Compound  Symmetry  Functional  Density of states at the Fermi energy including spin-orbit interaction [per eV per atom]
Pt9CuGa2  P4/mmm  r²SCAN  0.96
AgNiSb₂  P3̄m1  r²SCAN  0.32
La₈GeTe₄S₃  R3̄m  r2SCAN+rVV10  0.47
SnPt₄La₆  Cmcm  r²SCAN  0.59
Ti2FeCoSb2  P-4m2  r²SCAN  0.33
Pt₂ZrSr  P4/mmm  r²SCAN  0.54
RuTh₂B₁₀  Pbam  r²SCAN  0.19
NiAs-type BiPt  -  r²SCAN  0.47